Calculated properties

| crystal | symmetry | case | method | remark | electron work function [eV] |
|---|---|---|---|---|---|
| rock salt indium mononitride(001) surface | - | 9.3 Å slab | PBEsol | - | 4.3 |
| dinickel germanide(11$\bar{2}$0) surface | P6$_{3}$/mmc | 7.9 Å slab | PBEsol | - | 5.0 |
| AuCdSn$_{2}$ intermetallic | P$\bar{3}$m1 | (10$\bar{1}$0) facet, 11.7 Å slab | PBE | - | 4.0 |
| SSeTa | R3m | 2D sheet, 2 monolayers | LDA | doubtful | 5.0 |